Calculated properties

rhombohedral antimony telluride
functional: r2SCAN
r2SCAN electron-phonon coupling constant λ at a doping of 0.1 holes per atom: 0.47
logarithmic average phonon frequency ω_log at 0.1 holes per atom in r2SCAN: 7.1 meV
r2SCAN superconducting transition temperature from anisotropic theory with 0.1 holes per atom: 0.7 K
r2SCAN Tc for p-type doping of 0.1 holes per atom: 0.6 K
experiment: Sb2Te3 (monoclinic C2/m, metastable (quenched from high pressure)): superconducting temperature = 1.75 K (polycrystal, fully superconducting below this, ambient pressure)

PSbSnZn in No. 9
functional: r2SCAN
r2SCAN electron-phonon coupling constant λ at a doping of 0.1 holes per atom: 0.41
logarithmic average phonon frequency ω_log at 0.1 holes per atom in r2SCAN: 12.0 meV
r2SCAN superconducting transition temperature from anisotropic theory with 0.1 holes per atom: 0.5 K
r2SCAN Tc for p-type doping of 0.1 holes per atom: 0.5 K